Calculated properties

At the r2SCAN meta-GGA level, antipolar orthorhombic (Pbca) HfO2 co-doped with 6.25 cat.% Sc and 6.25 cat.% V (zero external stress, random alloy modelled by one Hf28Sc2V2O64 SQS) (remark: not checked against measurements) shows a relative energy (polar Pca2_1 phase = 0) of 0.3 meV per formula unit.
According to harmonic transition-state theory on r2SCAN+rVV10//rev-vdW-DF2, the H-elimination step cyclo[CCH(O)CH2CH2CCHCHCH2]* → cyclo[CCH(O)CH2CH2CCHCHCH]* + H* on an Rh(100) slab (remark: the same calculation in rev-vdW-DF2 missed its lab check on barriers) has a log10(k_f/s⁻¹) at 200 °C of 8.8, a log10(k_f/s⁻¹) at 300 °C of 9.6, a log10(k_f/s⁻¹) at 400 °C of 10.2 and a common logarithm of the rate constant of the back reaction in s⁻¹ per site, at 300 °C and unit coverages of 5.0.
At the HISS + transition-state theory with r2SCAN prefactors level, H interstitial in amorphous In-Sn-Zn-O (In:Sn:Zn = 4:1:1) (number of atoms: 150, sample index: 2) (remark: a learned potential made the glass; the activation energy is too high, to judge by measurements on In-Ga-Zn oxides) shows a log10 D (cm²/s) at 100 °C, q = +1 of -16.8, a log10 D (cm²/s) at 200 °C, q = +1 of -13.6, a log10 D (cm²/s) at 300 °C, q = +1 of -11.6 and a log10 D (cm²/s) at 400 °C, q = +1 of -10.2.
According to RPBE//r2SCAN+rVV10, the reaction Zr* + 4 F* + 2 HBr(g) → Zr vacancy + ZrF2Br2(g) + 2 HF(g) at a top Zr atom (originally bonded to 6 F; already out on the surface, 6.4 Å from its lattice site) on fluorine-terminated m-ZrO2(-111) with a F surface density of 18.0 nm⁻² (with surface reconstruction, 1.33 nm² surface cell) (remark: r2SCAN+rVV10 missed its lab check on which materials etch; the surface has many rebuilt forms, and lower ones may exist; the surface is metastable, as it has a lower form) has a net reaction energy per atom removed of 1.37 eV.
At the rev-vdW-DF2 level, the band of the Hf-N stretch of NH bonded to three Hf (mixed with the antisymmetric Hf-O stretch of O bonded to three Hf; skeletal bend at Hf bonded to N and five O; the lower in wavenumber of 2 such; one mode per cell) at the reacting site after the step N-H* + HfCl4 → N-HfCl3* + HCl on aminated m-HfO2(001) carrying 3.8 μ2-NH2 and 3.8 μ2-OH per nm² (in-plane cell area of 1.1 nm²) (remark: the product may have lower forms) shows an avg. bond length (stretching bonds) of 2.075 Å.
According to r2SCAN meta-GGA, the polar Pca2₁ phase of ZrO2 with 3.12 cat.% Be and compensating vacancies on 1.56% of O sites ((111) film under +2% biaxial strain, one quasirandom Zr31BeO63 supercell, lowest of the unconstrained polarization-reversal paths found, 32 f.u. reversed) (remark: not checked against measurements) has a ΔE_sw (switching barrier) of 18.3 meV per formula unit.
According to r2SCAN on HSE06 geometries, Rh on Sn's site in rutile SnO2 (P42/mnm) (charge 0, spin 1/2, about D2h symmetry, nucleus: O with 1 Rh at 1.97 Å and 2 Sn at 2.10 Å, 1.97 Å from the atom with the most spin, mean of 2 alike) (remark: in a test radical the isotropic part was over 25% off the all-electron value) has an isotropic part of the ¹⁷O hyperfine tensor of -13.2 MHz and an anisotropic ¹⁷O hyperfine coupling constant b (A∥ = a + 2b) of -17.5 MHz.
At the optB88-vdW on rev-vdW-DF2 geometries level, an ordered monolayer of the carboxylic acid C7HF5O2 (R-COOH → RCOO* + ½ H2, R = pentafluorophenyl) on pristine Au(111) (2.75 molecules/nm², 1 per cell) (remark: this kind of calculation missed its lab check; such changes were mostly too negative; noisy by about 0.05 eV; without the herringbone reconstruction) shows a change in work function after coating (Δφ) of 0.61 eV.
At the RPBE + transition-state theory with a kT/h prefactor level, a Si dangling bond (backed by two N and one O) near the interface of Si4O5N2 on Si(001) (1.9 Å into the amorphous Si4O5N2 from interface 1, total charge 0, reaction: Si-Cl + H2O → Si-OH + HCl) (remark: one path at one site in one model; more than one step, with one saddle converged; not checked against measurements) shows a log10(k_f/s⁻¹) with zero-point energy correction at 125 °C of -9.7, a log10(k_f/s⁻¹) with zero-point energy correction at 400 °C of -0.2, a log10 of the ZPE-corrected reverse rate constant in s⁻¹ at 125 °C of -13.3 and a log10 of the ZPE-corrected reverse rate constant in s⁻¹ at 400 °C of -2.4.
According to LAK ΔSCF on r2SCAN geometries, an O atom (of a hydroxyl; neighbours Ga at 2.08 Å (which has 6 O), In at 2.14 Å (5 O), Ga at 2.16 Å (5 O); H at 0.992 Å; 0.99 Å from the defect) at interstitial H (charge +1; as a hydroxyl; nearest metals In at 2.6 Å, Ga at 2.6 Å, Ga at 2.7 Å, In at 2.9 Å and In at 2.9 Å) in amorphous In-Ga-O with In:Ga = 3:1 (remark: a learned potential made the glass; without the cell's charged background, about 0.2 eV higher per unit of positive charge) has an O 1s core-level binding energy shift relative to the O average in the defect-free film of 1.80 eV.
At the r2SCAN+rVV10 on rev-vdW-DF2 geometries level, an ordered monolayer of the carboxylic acid C12H22O2 (R-COOH → RCOO* + H*, R = undec-10-enyl, H* on a surface anion) on clean TiO2 anatase (101) (3.45 molecules/nm², 2 per cell) (remark: not checked against measurements) shows a reaction energy per molecule relative to the uncoated surface and gas-phase molecules (negative = favorable) of -2.23 eV.
According to r2SCAN+rVV10, the band of the Mo-Cl stretch of Cl bonded to Mo (one mode per cell) at the reacting site after the step O-MoCl4* + BEt3 → O-MoEtCl3* + BEt2Cl (earlier: MoCl5 binds at O-H and loses Cl as HCl) on α-cristobalite SiO2(101) with 4.9 single silanols per nm² (1.6 nm² cell) (remark: the product may have lower forms; less sure, as it couples to atoms that were held) has a band composition (share of the assigned motion) of 76 %.
At the PBE0-D3(BJ)/SMD//B3LYP-D4 with no outer waters level, the complex-formation step [Pb(H2PO4)(H2O)4]⁺ + H2PO4⁻ → [Pb(H2PO4)2(H2O)3] + H2O in aqueous medium (ligand, in any protonation state: phosphate) (remark: the same calculation in ωB97M-V/SMD missed its lab check; the method's mean absolute error on like measurements is 10.0 log units) shows a log10 K_assoc at T = 25 °C of 7.6.
At the RPBE on r2SCAN geometries level, a knocked-on fluorine atom in AlF3 (α-AlF3, recoil atom with 2 Al neighbours, 176 atoms, 0 K, launched along [0.76 0.24 -1 0.91] at 28° to the nearest bonded neighbour, passing 0.7 Å from the F atom 5.0 Å along the track, one 46.9 eV trajectory) (remark: not checked against measurements) shows a stored energy of the relaxed damage of 5.69 eV.
According to r2SCAN meta-GGA, Al on Ge's site next to Si on Ge's site in rutile GeO2 (P42/mnm) (charge -1) (remark: such values missed their lab check) has an initial-state Ge 2p BE shift vs. pristine bulk (one atom at 4.3 Å from the defect center, lower-valued of 2 distinct environments there) of -0.43 eV and an initial-state ΔE_B(Ge 2p) w.r.t. perfect crystal (one atom at r = 4.3 Å from defect center, higher-valued of 2 site types at this r) of -0.17 eV.
At the G0W0@ωB97X-D3(BJ)//ωB97X-D3(BJ) level, gaseous Ru(CO)4(NMe3) (name: tetracarbonyl(trimethylamine)ruthenium) (remark: not checked against measurements) shows an electron binding energy of occupied level 1, numbered downward from the highest with degenerate levels taken together of 7.6 eV, an electron binding energy of occupied level 2, numbered downward from the highest with degenerate levels taken together of 9.3 eV, an electron binding energy of occupied level 3, numbered downward from the highest with degenerate levels taken together of 11.2 eV, an electron binding energy of occupied level 4, numbered downward from the highest with degenerate levels taken together of 13.8 eV, an electron binding energy of occupied level 5, numbered downward from the highest with degenerate levels taken together of 14.2 eV and an electron binding energy of occupied level 6, numbered downward from the highest with degenerate levels taken together of 14.7 eV.
At the r2SCAN meta-GGA level, an H atom (of a hydroxyl; nearest O at 1.008 and 1.64 Å; its O has In at 2.10 Å (which has 5 O), In at 2.20 Å (6 O)) at interstitial H (charge +1; as a hydroxyl; nearest metals Zn at 2.5 Å, In at 2.6 Å, In at 2.7 Å, Zn at 2.9 Å and In at 3.1 Å) in non-crystalline In–Ga–Zn oxide with [In]:[Ga]:[Zn] = 2:1:2 (remark: such values missed their lab check, which had only other elements; a learned potential made the glass) shows a ²H quadrupole coupling constant C_Q of 0.176 MHz and a quadrupole asymmetry parameter η of 0.11.
At the r2SCAN + Landauer transport level, Co in place of Ti at the (113) twin boundary in C54-phase TiSi2 (1.4 solute atoms per nm², with a the shortest axis and c the longest) (remark: this method missed its lab check on pure metals' clean boundaries; may not be converged) shows a Δγ_GB (specific resistance change from the clean GB) of 0.19 fΩ m², a specific resistance (resistance × area) of 1.87 fΩ m², an average electron reflection coefficient of 52.8 % and an area-normalised Landauer conductance, G/A of 0.2832 ×10¹⁵ S/m².
According to rev-vdW-DF2, atomic Cl adsorbed on Ni/Si-terminated NiSi(111) precovered with 0.6 iPr-dad per nm² (1.54 nm² cell, iPr-dad: 1,4-diisopropyl-1,4-diazabutadiene) has a Bader net charge Q_ads of -0.75 e, a Δφ on adsorption of 0.13 eV and a largest harmonic frequency of the adsorbed species of 301 cm⁻¹.
According to B3LYP-D4/C-PCM, the second transition state in the aqueous cleavage of the Si-N bond of SiCl(OH)2-NHSiH3 (a cluster model of nitride with leftover Cl) by OH⁻ with N(CH3)4⁺ (3 further explicit waters, etchant at 1 mol/L, its parts already together, associative path; at this point: H transfer) has a silicon–nitrogen separation along the bond to the leaving group of 1.899 Å and a magnitude of the imaginary vibrational frequency of 844 cm⁻¹.
At the binary-encounter-Bethe (BEB) theory on G0W0 levels//ωB97X-D3(BJ) level, gaseous MoCl5(SMe) (name: pentachloro(methanethiolato)molybdenum) (remark: not checked against measurements; spin-contaminated) shows a total electron-impact ionization cross section at 70 eV of 29.7 Å², a total electron-impact ionization cross section at 100 eV of 28.3 Å², a total electron-impact ionization cross section at 200 eV of 21.7 Å², a total electron-impact ionization cross section at 500 eV of 12.4 Å² and a total electron-impact ionization cross section at 1000 eV of 7.45 Å².
At the RPBE on rescaled PBEsol geometries level, (100) cleavage with H occupying interstitial sites on the fracture plane in Fe (Im-3m) (H coverage 3.22 atoms nm⁻² or 1 per 4 primitive 1×1 cells, no net cell charge, cleavage through a 1.39 Å interlayer gap) (remark: not checked against measurements) shows a relaxed W_sep (total for the two surfaces) of 4.16 J/m2.
At the rev-vdW-DF2 level, Sc(cyclo[CCHCHCHCH])CpCl adsorbed on Sc/Si-terminated ScSi(010) (axes c < a < b) shows a Bader net charge Q_ads of -1.22 e, a work function change upon adsorption at one adsorbate per 1.6 nm² of 0.12 eV and a largest harmonic frequency of the adsorbed species of 3160 cm⁻¹.
At the HSE06 hybrid DFT level, Ag(In) in bixbyite In2O3 (Ia-3) (6-fold O-coordinated In site, mean distance 2.19 Å, total magnetic moment 0 μB for q = 0 and 1 μB for q = -1) shows a (-/0) charge transition level above the VBM of 1.91 eV and a (-/0) charge transition level below the CBM of 0.69 eV.